Calculated properties

Within PBEsol, the (110) surface of Ru2CoCuAl4 (space group P4mm, tetragonal) (d_slab = 10.5 Å) is found to have a DOS near EF (about ±0.2 eV) of 0.656 states/eV per atom, a degree of spin polarisation around EF of -2.12 % and a maximum site-projected spin moment of 0.195 μ_B.

Within r2SCAN, Ir at the vanadium position (Ir(V)) in B2 VRu (space group Pm-3m, cubic) (1/16 substitution) is found to have a lattice parameter a of 2.994 angstrom, an average distance from the dopant site to its 8 nearest neighbors of 2.754 angstrom and an atomic volume change ΔΩ/Ω0 of 0.791 %.

Within HSE06, the (100) surface of NiPS (space group Pca21, orthorhombic) (d_slab = 10.9 Å) is found to have a computed band gap of 0.0 eV.

RhCr3S6 (space group R-3, rhombohedral) was studied in PBEsol+DMFT, where its largest long-lived d-shell local moment in the paramagnetic state equals 2.868 μ_B and its largest instantaneous d-shell magnetic moment equals 3.147 μ_B.

Neutral Ru on the Hf site (Ru(Hf)) in Hf2Ru6C (space group Fm-3m, cubic) (36-atom host supercell) was studied in LDA, where its DOS near EF (about ±0.4 eV) equals 0.901 states/eV per atom.

The (0001) surface of Cu2Sn3 (space group P63/mmc, hexagonal) (d_slab = 6.3 Å) was studied in r²SCAN+rVV10, where its DOS near EF (about ±0.2 eV) equals 0.598 states/eV per atom.

Ba2MgP2 (space group Cmc21, orthorhombic) was studied in WC, where its hole effective mass mh* harmonically averaged over directions equals 0.457 mₑ.

Within r2SCAN, the (100) surface of GdFeO3-type BiMnO3 (d_slab = 5.6 Å) is found to have an average nearest-neighbor distance ⟨dNN⟩ of 1.974 angstrom, a slab thickness between the outermost nuclei of 4.556 angstrom and a min. internuclear distance of 1.828 angstrom.